Calculated properties

Formula & System & Method & Remark & Result \\
\hline
elementary step *BH → *B + *H on Ir(100) & - & harmonic transition-state theory on optB88-vdW//rev-vdW-DF2 & the same calculation in rev-vdW-DF2 missed its lab check on barriers; the saddle is mainly another motion than the bond's breaking & log10 of the forward rate coefficient in s⁻¹ at 200 °C 10.7; log10 of the forward rate coefficient in s⁻¹ at 300 °C 11.1; log10 of the forward rate coefficient in s⁻¹ at 400 °C 11.4; log10 kb (s⁻¹ per site, unit coverages) at 300 °C 7.7 \\
reaction CH3OH* → CH3* + OH* on Rh(111) precovered with 1.3 acac per nm² & 1.57 nm² cell, acac: acetylacetonate & harmonic transition-state theory on optB88-vdW//rev-vdW-DF2 & the same calculation in rev-vdW-DF2 missed its lab check on clean surfaces' barriers & log10 of the forward rate coefficient in s⁻¹ at 200 °C -6.6; log10 of the forward rate coefficient in s⁻¹ at 300 °C -3.2; log10 of the forward rate coefficient in s⁻¹ at 400 °C -0.7; log10 kb (s⁻¹ per site, unit coverages) at 300 °C -3.9; log₁₀ of the reaction probability per gas-surface collision at 300 °C, without blocking by the layer -12.4 \\
the reaction NH3* → NH2* + H* on Mo(321) precovered with 7.2 Br per nm² & 1.11 nm² cell & harmonic transition-state theory on rev-vdW-DF2 & this method missed its lab check on clean surfaces' barriers & log10 of the forward rate coefficient in s⁻¹ at 200 °C 5.3; log10 of the forward rate coefficient in s⁻¹ at 300 °C 6.6; log10 of the forward rate coefficient in s⁻¹ at 400 °C 7.5; log10 kb (s⁻¹ per site, unit coverages) at 300 °C -1.8 \\
CH3CH(CH3)OH* dissociation to CH3C(CH3)OH* and H* on the Ru(0001) surface at a Cp precoverage of 1.9 nm⁻² & 1.59 nm² cell & harmonic transition-state theory on optB88-vdW//rev-vdW-DF2 & the same calculation in rev-vdW-DF2 missed its lab check on clean surfaces' barriers; may be too fast, as any rise to the separated fragments isn't counted & log10 of the forward rate coefficient in s⁻¹ at 200 °C 2.6; log10 of the forward rate coefficient in s⁻¹ at 300 °C 4.3; log10 of the forward rate coefficient in s⁻¹ at 400 °C 5.5 \\